Computed values

bare W(110), reaction Hf(NMe2)4 → Hf(NMe2)3* + NMe2* (Hf(NMe2)4 = tetrakis(dimethylamido)hafnium) at a full inhibitor layer of 1-octanethiol (bound by OctSH → C8H17S* + ½ H2; 6.1 per nm²), less one molecule per cell,, 1.48 nm² cell, gas at 10 Pa / transition-state theory on optB88-vdW//r2SCAN+rVV10 (remark: not checked against measurements; from a constrained structure, not a true saddle; the final products' energy is unknown; the inhibitors move aside, over an unknown barrier; with estimated vibrations) / log10 of the net rate per site in s⁻¹, ignoring competing reactions (150 °C): -88.6 / log10 of the net rate per site in s⁻¹, ignoring competing reactions (250 °C): -73.0 / log10 of the net rate per site in s⁻¹, ignoring competing reactions (350 °C): -62.4
amorphous Ta$_{2}$O$_{5}$ surface with an OH density of 4.7 nm⁻² and chemisorbed O-Mo(PhEt)(PhEt·H)* formed when Mo(PhEt)2 reacts at O-H* with H transferred to one ethylbenzene ligand, reaction Mo(PhEt)(PhEt·H)* + H2 → MoH(PhEt)* + PhEt·H2, 1.27 nm² surface unit cell, gas-phase pressure of 10 Pa / transition-state theory on rev-vdW-DF2//r2SCAN+rVV10 (remark: not checked against measurements; a lower path may exist; a structure isn't fully relaxed; includes a rearrangement of the surface; one patch of a glass that a learned potential made; the precursor's own reaction is doubtful; the reference surface isn't in its lowest form; the saddle may be that of another motion; the slab has a lower form; the surface rearranged as it relaxed) / log10 of the net rate per site in s⁻¹, ignoring competing reactions (150 °C): -4.1 / log10 of the net rate per site in s⁻¹, ignoring competing reactions (250 °C): -2.3 / log10 of the net rate per site in s⁻¹, ignoring competing reactions (350 °C): -1.1 / log10 of the net rate per site in s⁻¹, ignoring competing reactions (450 °C): -0.1
a-SiO$_{2}$ (4.1 OH/nm²), reaction O-H* + GaMe3 → O-GaMe2* + CH4 (GaMe3 = trimethylgallium) at a full inhibitor layer of (dimethylamino)trimethylsilane (bound by SiMe3(NMe2) + H* → SiC3H9* + C2H7N; 2.8 per nm²), 1.45 nm² surface unit cell, gas-phase pressure of 10 Pa / transition-state theory on rev-vdW-DF2//r2SCAN+rVV10 (remark: not checked against measurements; one patch of a glass that a learned potential made; the slab has a lower form; with estimated vibrations) / log10 of the net rate per site in s⁻¹, ignoring competing reactions (150 °C): -17.5 / log10 of the net rate per site in s⁻¹, ignoring competing reactions (250 °C): -14.8 / log10 of the net rate per site in s⁻¹, ignoring competing reactions (350 °C): -12.9
bare Ru(10-10), reaction Hf(NMe2)4 → C8H23HfN4* + H* (by C-H scission; Hf(NMe2)4 = tetrakis(dimethylamido)hafnium), 0.92 nm² cell, gas at 10 Pa / transition-state theory on optB88-vdW//r2SCAN+rVV10 (remark: r2SCAN+rVV10 missed its lab check on sticking probabilities; crowded by its periodic images; its electronic state is in doubt; r2SCAN+rVV10's magnetism here may be an artefact) / log10 of the net rate per site in s⁻¹, ignoring competing reactions (150 °C): 4.1 / log10 of the net rate per site in s⁻¹, ignoring competing reactions (250 °C): 4.1 / log10 of the net rate per site in s⁻¹, ignoring competing reactions (350 °C): 4.0 / log10 of the net rate per site in s⁻¹, ignoring competing reactions (450 °C): 4.0
clean Cu(111) surface, reaction C8H18O3P* → C8H17* + HO3P* at a full inhibitor layer of octylphosphonic acid (bound by OctPO3H2 → PC8H18O3* + ½ H2; 5.4 per nm²), A = 1.48 nm² per cell / transition-state theory on rev-vdW-DF2//r2SCAN+rVV10 (remark: r2SCAN+rVV10 missed its lab check on layers' densities and losses; a higher saddle may lie on the way; a surface atom is also pulled from its site; an unconfirmed saddle; faster ways of decomposing weren't searched; other bonds change too; the product can fall back, so it assumes a further step that takes 1 s; the products may lie far above their lowest places; with estimated vibrations) / log10 of the net rate per site in s⁻¹, ignoring competing reactions (150 °C): -28.5 / log10 of the net rate per site in s⁻¹, ignoring competing reactions (250 °C): -23.1 / log10 of the net rate per site in s⁻¹, ignoring competing reactions (350 °C): -19.4 / log10 of the net rate per site in s⁻¹, ignoring competing reactions (450 °C): -16.7
amorphous WO$_{3}$ with an OH density of 4.1 nm⁻², as a model of native W oxide, reaction O-H* + Mo(cht)(CO)3 → O-Mo(CO)3(cht·H)* (Mo(cht)(CO)3 = tricarbonyl(cycloheptatriene)molybdenum), 1.46 nm² surface unit cell, gas-phase pressure of 10 Pa / transition-state theory on optB88-vdW//r2SCAN+rVV10 (remark: r2SCAN+rVV10 missed its lab check on sticking probabilities; a lower path may exist; one patch of a glass that a learned potential made; the product can fall back, so it assumes a further step that takes 1 s) / log10 of the net rate per site in s⁻¹, ignoring competing reactions (150 °C): -1.1 / log10 of the net rate per site in s⁻¹, ignoring competing reactions (250 °C): -3.7 / log10 of the net rate per site in s⁻¹, ignoring competing reactions (350 °C): -5.6 / log10 of the net rate per site in s⁻¹, ignoring competing reactions (450 °C): -7.0
Si(100)-(2×1):NH$_{2}$,H (one pair per dimer, NH$_{2}$ confined to one side of the dimer row), reaction N-H* + Hf(NEtMe)4 → N-Hf(NEtMe)3* + HNEtMe (Hf(NEtMe)4 = tetrakis(ethylmethylamido)hafnium), 1.18 nm² surface unit cell, gas-phase pressure of 10 Pa / transition-state theory on HSE06-D3(BJ)//r2SCAN+rVV10 (remark: r2SCAN+rVV10 missed its lab check on sticking probabilities; crowded by its periodic images) / log10 of the net rate per site in s⁻¹, ignoring competing reactions (150 °C): 3.5 / log10 of the net rate per site in s⁻¹, ignoring competing reactions (250 °C): 2.0 / log10 of the net rate per site in s⁻¹, ignoring competing reactions (350 °C): 0.8 / log10 of the net rate per site in s⁻¹, ignoring competing reactions (450 °C): 0.0
amorphous Si3N4 with 4.3 NH2 and 4.3 NH per nm², reaction N-H* + Hf(NMe2)4 → N-Hf(NMe2)3* + HNMe2 (Hf(NMe2)4 = tetrakis(dimethylamido)hafnium) at a full inhibitor layer of phenol (bound by phenol → C6H5O* + H*; 1.7 per nm²), 1.16 nm² cell, gas at 10 Pa / transition-state theory on rev-vdW-DF2//r2SCAN+rVV10 (remark: not checked against measurements; its edge-sharing tetrahedra may be unusually reactive; one patch of a glass that a learned potential made; the slab has a lower form; with estimated vibrations) / log10 of the net rate per site in s⁻¹, ignoring competing reactions (150 °C): -4.0 / log10 of the net rate per site in s⁻¹, ignoring competing reactions (250 °C): -4.2 / log10 of the net rate per site in s⁻¹, ignoring competing reactions (350 °C): -4.3
a-TiO$_{2}$ (4.1 OH/nm²), reaction O-H* + Ru(EtCp)(NC4H4) → O-Ru(EtCp)* + pyrrole (Ru(EtCp)(NC4H4) = (ethylcyclopentadienyl)(pyrrolyl)ruthenium), 1.46 nm² surface unit cell, gas-phase pressure of 10 Pa / transition-state theory on optB88-vdW//r2SCAN+rVV10 (remark: r2SCAN+rVV10 missed its lab check on sticking probabilities; one patch of a glass that a learned potential made) / log10 of the net rate per site in s⁻¹, ignoring competing reactions (150 °C): 2.9
bare TiN(100) slab, reaction Ru(EtCp)2 → C14H17Ru* + H* (by C-H scission, on the surface's metal atoms; Ru(EtCp)2 = bis(ethylcyclopentadienyl)ruthenium) at a full inhibitor layer of 2,2,6,6-tetramethyl-3,5-heptanedione (enol) (bound by Hthd → C11H19O2* + ½ H2; 1.7 per nm²), less one molecule per cell,, 1.78 nm² surface unit cell, gas-phase pressure of 10 Pa / transition-state theory on optB88-vdW//r2SCAN+rVV10 (remark: not checked against measurements; a higher saddle may lie on the way; assumes that the H is carried off; no saddle was found; other bonds change too; the products lie above the transition state; with estimated vibrations) / log10 of the net rate per site in s⁻¹, ignoring competing reactions (150 °C): 0.5 / log10 of the net rate per site in s⁻¹, ignoring competing reactions (250 °C): 2.6 / log10 of the net rate per site in s⁻¹, ignoring competing reactions (350 °C): 2.2
amorphous Al2O3 with 7.2 F per nm², reaction F* + HfCl4 → Cl* + HfFCl3 at a full inhibitor layer of (dimethylamino)trimethylsilane (bound by SiMe3(NMe2) → SiMe3(NMe2)*; 0.9 per nm²), 1.11 nm² cell, gas at 10 Pa / transition-state theory on rev-vdW-DF2//r2SCAN+rVV10 (remark: not checked against measurements; from a constrained structure, not a true saddle; one patch of a glass that a learned potential made; the slab has a lower form; with estimated vibrations) / log10 of the net rate per site in s⁻¹, ignoring competing reactions (150 °C): 3.8 / log10 of the net rate per site in s⁻¹, ignoring competing reactions (250 °C): 3.2 / log10 of the net rate per site in s⁻¹, ignoring competing reactions (350 °C): 2.7
clean Mo(110) surface, reaction Ru(cymene)(chd) → Ru(chd)* + cymene* (Ru(cymene)(chd) = (1,3-cyclohexadiene)(p-cymene)ruthenium), 1.12 nm² surface unit cell, gas-phase pressure of 10 Pa / transition-state theory on optB88-vdW//r2SCAN+rVV10 (remark: r2SCAN+rVV10 missed its lab check on sticking probabilities; a by-product's leaving isn't counted; a higher saddle may lie on the way; crowded by its periodic images; the adsorbed molecule has a nearly broken bond; the product can fall back, so it assumes a further step that takes 1 s; with estimated vibrations) / log10 of the net rate per site in s⁻¹, ignoring competing reactions (150 °C): -13.7 / log10 of the net rate per site in s⁻¹, ignoring competing reactions (250 °C): -10.7 / log10 of the net rate per site in s⁻¹, ignoring competing reactions (350 °C): -8.7 / log10 of the net rate per site in s⁻¹, ignoring competing reactions (450 °C): -7.2
bare TiC(100) slab, reaction Hf(NMe2)4 → C8H23HfN4* + H* (by C-H scission; Hf(NMe2)4 = tetrakis(dimethylamido)hafnium), 1.21 nm² surface unit cell, gas-phase pressure of 10 Pa / transition-state theory on optB88-vdW//r2SCAN+rVV10 (remark: r2SCAN+rVV10 missed its lab check on sticking probabilities; the product can fall back, so it assumes a further step that takes 1 s) / log10 of the net rate per site in s⁻¹, ignoring competing reactions (150 °C): -6.8 / log10 of the net rate per site in s⁻¹, ignoring competing reactions (250 °C): -5.3 / log10 of the net rate per site in s⁻¹, ignoring competing reactions (350 °C): -4.6 / log10 of the net rate per site in s⁻¹, ignoring competing reactions (450 °C): -6.3
Si0.5Ge0.5(100)-(2×1), with one H on each dimer atom, reaction Si-H* + GeCl4 → Si-GeCl3* + HCl, 1.22 nm² cell, gas at 10 Pa / transition-state theory on rev-vdW-DF2//r2SCAN+rVV10 (remark: this method missed its lab check on sticking probabilities; one random arrangement of the alloy; other bonds change too; with estimated vibrations) / log10 of the net rate per site in s⁻¹, ignoring competing reactions (150 °C): -13.3 / log10 of the net rate per site in s⁻¹, ignoring competing reactions (250 °C): -10.7 / log10 of the net rate per site in s⁻¹, ignoring competing reactions (350 °C): -8.8 / log10 of the net rate per site in s⁻¹, ignoring competing reactions (450 °C): -7.5
clean Pt(111) surface, reaction Ru(acac)2(CO)2 → C12H13O6Ru* + H* (by C-H scission; Ru(acac)2(CO)2 = bis(acetylacetonato)dicarbonylruthenium), 1.67 nm² surface unit cell, gas-phase pressure of 10 Pa / transition-state theory on optB88-vdW//r2SCAN+rVV10 (remark: r2SCAN+rVV10 missed its lab check on sticking probabilities; assumes that the H is carried off; its electronic state is in doubt; the adsorbed molecule has a nearly broken bond) / log10 of the net rate per site in s⁻¹, ignoring competing reactions (150 °C): 2.7 / log10 of the net rate per site in s⁻¹, ignoring competing reactions (250 °C): 4.0 / log10 of the net rate per site in s⁻¹, ignoring competing reactions (350 °C): 4.0 / log10 of the net rate per site in s⁻¹, ignoring competing reactions (450 °C): 4.0
hydroxylated wurtzite ZnO(0001) (5.6 bridging OH/nm²), reaction HfCl4 → HfCl3* + Cl* at a full inhibitor layer of (dimethylamino)trimethylsilane (bound by SiMe3(NMe2) + H* → SiC3H9* + C2H7N; 2.8 per nm²), 1.44 nm² surface unit cell, gas-phase pressure of 10 Pa / transition-state theory on optB88-vdW//r2SCAN+rVV10 (remark: not checked against measurements; a product has no bond to the surface, and might desorb; a surface atom is drawn up, over an unknown barrier; the polar slab has an unscreened field; the product can fall back, so it assumes a further step that takes 1 s; with estimated vibrations) / log10 of the net rate per site in s⁻¹, ignoring competing reactions (150 °C): -11.2 / log10 of the net rate per site in s⁻¹, ignoring competing reactions (250 °C): -9.3 / log10 of the net rate per site in s⁻¹, ignoring competing reactions (350 °C): -8.6
hydroxylated (0001) face of hexagonal La$_{2}$O$_{3}$ at an areal OH density of 10.0 nm⁻², reaction O-H* + Ru(EtCp)2 → O-Ru(EtCp)* + EtCpH (Ru(EtCp)2 = bis(ethylcyclopentadienyl)ruthenium) at a full inhibitor layer of aniline (bound by aniline + OH* → C6H6N* + H2O; 3.3 per nm²), 1.20 nm² surface unit cell, gas-phase pressure of 10 Pa / transition-state theory on r2SCAN+rVV10 (remark: not checked against measurements; from a constrained structure, not a true saddle; the final products' energy is unknown; the slab has a lower form; the surface has many forms, and lower ones may exist; with estimated vibrations) / log10 of the net rate per site in s⁻¹, ignoring competing reactions (150 °C): -60.4 / log10 of the net rate per site in s⁻¹, ignoring competing reactions (250 °C): -49.2 / log10 of the net rate per site in s⁻¹, ignoring competing reactions (350 °C): -41.5
bare cubic-phase TaN(100) with a distortion, reaction Ru(dmbd)(CO)3 → Ru(dmbd)(CO)2* + CO* (Ru(dmbd)(CO)3 = tricarbonyl(2,3-dimethylbutadiene)ruthenium), 1.54 nm² surface unit cell, gas-phase pressure of 10 Pa / transition-state theory on optB88-vdW//r2SCAN+rVV10 (remark: r2SCAN+rVV10 missed its lab check on sticking probabilities; a lower path may exist; a structure isn't fully relaxed; an unconfirmed saddle; includes a rearrangement of the surface; its electronic state is in doubt; the adsorbed molecule has a nearly broken bond; the ideal slab's distortion is peculiar to this cell; the product can fall back, so it assumes a further step that takes 1 s; with estimated vibrations) / log10 of the net rate per site in s⁻¹, ignoring competing reactions (150 °C): -3.6 / log10 of the net rate per site in s⁻¹, ignoring competing reactions (250 °C): -2.8 / log10 of the net rate per site in s⁻¹, ignoring competing reactions (350 °C): -2.2 / log10 of the net rate per site in s⁻¹, ignoring competing reactions (450 °C): -1.8
bare Ir(111), reaction MoO2Cl2 → MoO2Cl* + Cl* at a full inhibitor layer of (dimethylamino)trimethylsilane (bound by SiMe3(NMe2) → SiC5H14N* + ½ H2; 1.9 per nm²), 1.59 nm² cell, gas at 10 Pa / transition-state theory on optB88-vdW//r2SCAN+rVV10 (remark: not checked against measurements; from a constrained structure, not a true saddle; the inhibitors move aside, over an unknown barrier; the product can fall back, so it assumes a further step that takes 1 s; the top may be a constrained point on the way into the layer; with estimated vibrations) / log10 of the net rate per site in s⁻¹, ignoring competing reactions (250 °C): -2.9 / log10 of the net rate per site in s⁻¹, ignoring competing reactions (400 °C): -5.3 / log10 of the net rate per site in s⁻¹, ignoring competing reactions (550 °C): -6.7
OH-covered wurtzite CoO(0001) (5.7 bridging OH/nm²) as a model for the native oxide on Co, reaction Ru(tmm)(CO)3 → Ru(tmm)(CO)2* + CO (Ru(tmm)(CO)3 = tricarbonyl(trimethylenemethane)ruthenium) at a full inhibitor layer of (dimethylamino)trimethylsilane (bound by SiMe3(NMe2) + H* → SiC3H9* + C2H7N; 2.8 per nm²), 1.40 nm² surface unit cell, gas-phase pressure of 10 Pa / transition-state theory on r2SCAN+rVV10 (remark: not checked against measurements; from a constrained structure, not a true saddle; the final products' energy is unknown; with estimated vibrations) / log10 of the net rate per site in s⁻¹, ignoring competing reactions (150 °C): -41.1 / log10 of the net rate per site in s⁻¹, ignoring competing reactions (250 °C): -33.4 / log10 of the net rate per site in s⁻¹, ignoring competing reactions (350 °C): -28.1
bare NiAl(110), reaction Hf(MeCp)2Me(OMe) → C14H19HfO* + H* (by C-H scission; Hf(MeCp)2Me(OMe) = methoxo(methyl)bis(methylcyclopentadienyl)hafnium), 0.92 nm² cell, gas at 10 Pa / transition-state theory on r2SCAN+rVV10 (remark: this method missed its lab check on sticking probabilities; assumes that the H is carried off) / log10 of the net rate per site in s⁻¹, ignoring competing reactions (150 °C): 0.1 / log10 of the net rate per site in s⁻¹, ignoring competing reactions (250 °C): -0.6 / log10 of the net rate per site in s⁻¹, ignoring competing reactions (350 °C): -1.0 / log10 of the net rate per site in s⁻¹, ignoring competing reactions (450 °C): -1.3
Ge(100)-2×1:H, with a single H on every dimer atom, reaction Ge-H* + MoO2Cl2 → Ge-MoO2Cl* + HCl, 1.28 nm² surface unit cell, gas-phase pressure of 10 Pa / transition-state theory on rev-vdW-DF2//r2SCAN+rVV10 (remark: this method missed its lab check on sticking probabilities; with estimated vibrations) / log10 of the net rate per site in s⁻¹, ignoring competing reactions (150 °C): -8.0 / log10 of the net rate per site in s⁻¹, ignoring competing reactions (250 °C): -6.5 / log10 of the net rate per site in s⁻¹, ignoring competing reactions (350 °C): -5.4 / log10 of the net rate per site in s⁻¹, ignoring competing reactions (450 °C): -4.5
clean Co(0001) surface, reaction Hf(OiPr)4 → C12H27HfO4* + H* (by C-H scission; Hf(OiPr)4 = tetraisopropoxohafnium), 1.47 nm² surface unit cell, gas-phase pressure of 10 Pa / transition-state theory on rev-vdW-DF2//r2SCAN+rVV10 (remark: this method missed its lab check on sticking probabilities; assumes that the H is carried off; with estimated vibrations) / log10 of the net rate per site in s⁻¹, ignoring competing reactions (150 °C): 4.0 / log10 of the net rate per site in s⁻¹, ignoring competing reactions (250 °C): 4.1 / log10 of the net rate per site in s⁻¹, ignoring competing reactions (350 °C): 4.0 / log10 of the net rate per site in s⁻¹, ignoring competing reactions (450 °C): 3.6
a-HfO$_{2}$ (6.7 OH/nm²), reaction O-H* + HfCpCl3 → O-Hf(C5H5)Cl2* + HCl (HfCpCl3 = trichloro(cyclopentadienyl)hafnium) at a full inhibitor layer of butanethiol (bound by BuSH + OH* → C4H9S* + H2O; 3.3 per nm²), 1.19 nm² surface unit cell, gas-phase pressure of 10 Pa / transition-state theory on optB88-vdW//r2SCAN+rVV10 (remark: not checked against measurements; from a constrained structure, not a true saddle; one patch of a glass that a learned potential made; with estimated vibrations) / log10 of the net rate per site in s⁻¹, ignoring competing reactions (150 °C): -0.5 / log10 of the net rate per site in s⁻¹, ignoring competing reactions (250 °C): 1.2 / log10 of the net rate per site in s⁻¹, ignoring competing reactions (350 °C): 0.6